According to r2SCAN+SOC, TaWInC (P-6m2, #187) has a volume of 15 Å^3/atom. At the DFT-PBEsol level, CaZrSb (P4/nmm) shows an incompressibility of 65 GPa. According to MEAM (force field), L12 TiPd₃ ((001) in-plane biaxial strain of +2%) (remark: without LO-TO splitting) has a highest phonon wavenumber at q = 0 (without LO–TO splitting) of 258 cm⁻¹. According to MACE-MPA-0 (machine-learned potential), BaCo2F6 (P-31m) has a volume of 17 Å^3/atom. At the DFT-PBEsol level, Mg₆CuAl (Amm2, #38) shows an enthalpy of formation of 0.0 eV/atom. According to PET-MAD-S 1.6 (machine-learned potential), MgLaCuAu (R3m, #160) has an incompressibility of 67 GPa. At the PET-MAD-S 1.6 (machine-learned potential) level, InB₄NSb₄ (R3m, #160) shows a shear modulus (VRH average) of 60.59 GPa, a Young's modulus (Voigt–Reuss–Hill average) of 150.4 GPa, an elastic constant C11 of 202.8 GPa, an elastic constant C12 of 51.46 GPa, an elastic constant C13 of 35.87 GPa and an elastic constant C33 of 220.5 GPa. According to AM05, SnSi₉ (Imm2, #44) (remark: doubtful: it includes the strain energy of another functional's geometry) has an enthalpy of formation of 0.0 eV/atom. At the DFT-r2SCAN level, Cs₄Cu₃Ag (Pmm2, #25) ((001) in-plane biaxial strain of -1%) (remark: without LO-TO splitting) shows a highest phonon wavenumber at q = 0 (without LO–TO splitting) of 219 cm⁻¹. According to DFT-r2SCAN, CuZrGe (I4/mmm, #139) (fixed CuTiGe cell) has an electrical resistivity at 300 K of 9 μΩ-cm. At the DFT-r2SCAN level, A15 Ti₃Ir (ε_biax = +3.6% in the (001) plane, all other strains zero) shows a density of electronic states g(E) within roughly 0.2 eV on either side of the Fermi level of 1.298 states/eV per atom, a strain energy per atom of 40.98 meV per atom and an average of the two in-plane principal stresses (tension taken as positive) of 10.85 GPa. According to TPSS, CsRbLi₄F₆ (Cmmm, #65) (remark: doubtful: it includes the strain energy of another functional's geometry) has an enthalpy of formation of -2.8 eV/atom.